Calculated properties

| formula | symmetry | case | functional | remark | result |
|---|---|---|---|---|---|
| Sc2CoSn | P4/mmm, tetragonal | - | DFT (LDA) | - | electronic density of states near the Fermi level (within about 0.2 eV) 0.796 states/eV per atom; average Fermi velocity 3.468 10⁵ m/s |
| WAl8 | I4/mmm, tetragonal | -1% biaxial strain in the (001) plane | rev-vdW-DF2 | - | electronic density of states near the Fermi level (within about 0.2 eV) 0.499 states/eV per atom |
| PbNiBiF | P4/nmm, tetragonal | - | WC | - | electronic density of states near the Fermi level (within about 0.2 eV) 0.630 states/eV per atom |
| NbTa2Ge2Si4 | Fmm2, orthorhombic | - | WC+SOC | - | electronic density of states near the Fermi level (within about 0.2 eV) 0.299 states/eV per atom |
| Sc6In2N | Fm-3m, cubic | - | DFT-PBEsol | - | electronic density of states near the Fermi level (within about 0.2 eV) 0.881 states/eV per atom |
| CoPd2AuIn2 | P-4m2, tetragonal | - | DFT-r2SCAN | - | electronic density of states near the Fermi level (within about 0.2 eV) 0.358 states/eV per atom; near-EF spin polarization -16.97 %; max. atomic spin moment ms 1.973 μB |
| Zr4RuRh | P4/mmm, tetragonal | - | MS-B86bl | - | electronic density of states near the Fermi level (within about 0.2 eV) 0.778 states/eV per atom |
| Ti3Co2Al3 | P-62m, hexagonal | - | optB88-vdW | - | electronic density of states near the Fermi level (within about 0.2 eV) 0.531 states/eV per atom |
| TiAg | Pm-3m, cubic | on the lattice of TiRu | r2SCAN-L | - | electronic density of states near the Fermi level (within about 0.2 eV) 0.687 states/eV per atom; average Fermi velocity 3.504 10⁵ m/s; near-EF spin polarization -4.41 %; max. atomic spin moment ms 0.751 μB |
| Sc2MnRu3 | P-3m1 | - | DFT-PBEsol | - | electronic density of states near the Fermi level (within about 0.2 eV) 0.758 states/eV per atom; near-EF spin polarization 42.47 %; max. atomic spin moment ms 2.594 μB |
| MnIr4Al5 | P4/mmm | - | DFT (LDA) | - | electronic density of states near the Fermi level (within about 0.2 eV) 0.322 states/eV per atom; near-EF spin polarization -60.56 %; max. atomic spin moment ms 1.278 μB |
| Ni4HfSi3 | Cmm2 | - | DFT-HSE06 | doubtful: it relaxed to a cell whose proportions differ from the given one's by over 8% | electronic density of states near the Fermi level (within about 0.2 eV) 0.279 states/eV per atom |
| SrMg2Ag4 | I4/mmm, tetragonal | +3% uniaxial strain along [110] | vdW-DF3-opt2 | doubtful | electronic density of states near the Fermi level (within about 0.2 eV) 0.343 states/eV per atom |
| C15 PuAl2 | - | - | HISS | not the ground state; doubtful: the average over energy may be far from the value at the Fermi level itself, and can even change the other way | electronic density of states near the Fermi level (within about 0.2 eV) 1.190 states/eV per atom |
| Ni2Se | Cmcm, orthorhombic | +1% uniaxial strain along [001] | DFT-r2SCAN | - | electronic density of states near the Fermi level (within about 0.2 eV) 1.045 states/eV per atom |
| Sc4NiAu2Ga | R-3m, rhombohedral | - | SG4 | - | electronic density of states near the Fermi level (within about 0.2 eV) 0.683 states/eV per atom |
| Ta3Sn | Pm-3n | at 2 GPa | DFT-HSE06 | - | electronic density of states near the Fermi level (within about 0.2 eV) 0.713 states/eV per atom |
| Sr2Zn3Ga4Si | P-4m2, tetragonal | +0.8% biaxial strain in the (001) plane | DFT-r2SCAN | doubtful | electronic density of states near the Fermi level (within about 0.2 eV) 0.263 states/eV per atom; ΔE vs. the undeformed cell 0.631 meV per atom |
| gamma-TiAl | P4/mmm | +0.5% uniaxial strain along [001] | DFT-r2SCAN | - | electronic density of states near the Fermi level (within about 0.2 eV) 0.792 states/eV per atom; average Fermi velocity 4.098 10⁵ m/s; ΔE vs. the undeformed cell 0.211 meV per atom; tension-positive uniaxial stress 0.725 GPa |
| Sr2Rh2GeSi | P4mm, tetragonal | -1% biaxial strain in the (001) plane | DFT (LDA) | - | electronic density of states near the Fermi level (within about 0.2 eV) 0.525 states/eV per atom |
| Cr3Au5 | Cmmm, orthorhombic | at 2 GPa | DFT-HSE06 | not the ground state | electronic density of states near the Fermi level (within about 0.2 eV) 0.278 states/eV per atom; near-EF spin polarization -3.41 %; max. atomic spin moment ms 4.169 μB |
| HfNi5As | P4/mmm, tetragonal | - | vdW-DF2 | - | electronic density of states near the Fermi level (within about 0.2 eV) 0.493 states/eV per atom |
| hexagonal close-packed aluminium | - | at 5 GPa | rSCAN | - | electronic density of states near the Fermi level (within about 0.2 eV) 0.375 states/eV per atom; average Fermi velocity 15.10 10⁵ m/s |
| HfZrTaS6 | - | ultrathin sheet, +1.2% biaxial strain in its plane | DFT-HSE06 | - | electronic density of states near the Fermi level (within about 0.2 eV) 0.222 states/eV per atom |